First-principles data

NiPd₃S₄ in P4₂/m, #84 | r2SCAN | calculated least direct gap: 0.44 eV
TlY₃O₆ in R3̄, #148 | HSE06 | calculated least direct gap: 3.77 eV | calculated band gap with spin-orbit coupling: 3.66 eV